Simulation summary

InAgPdTi (space group F-43m, no. 216)
functional: DFT (r2SCAN)
minimum palladium–indium bond distance d_min: 2.81 angstrom
minimum titanium–silver bond distance d_min: 2.81 angstrom

Pt2Mg4Ca (space group P4_2/mnm, no. 136)
functional: DFT (r2SCAN)
plasma frequency: 5.10 eV
RMS Fermi velocity: 7.31 ×10⁵ m/s
ρ·λ: 15.0 ×10⁻¹⁶ Ω m²
minimum unscreened plasma frequency: 4.87 eV
maximum plasma frequency: 5.51 eV
ρλ product along the best axis: 12.6 ×10⁻¹⁶ Ω m²

U3AlCs2O12 (space group R-3m, no. 166)
functional: DFT (r2SCAN)
ε2 at 0.5 eV excluding the intraband (Drude) term: 2.5
ε2 at 0.75 eV excluding the intraband (Drude) term: 2.0
ε2 at 1 eV excluding the intraband (Drude) term: 0.90
ε2 at 1.25 eV excluding the intraband (Drude) term: 0.93
ε2 at 1.5 eV excluding the intraband (Drude) term: 0.84
ε2 at 2 eV excluding the intraband (Drude) term: 0.33

RuCoCaAs2 (space group I-4m2, no. 119)
functional: DFT (r2SCAN)
density of states at the Fermi level: 0.41 per eV per atom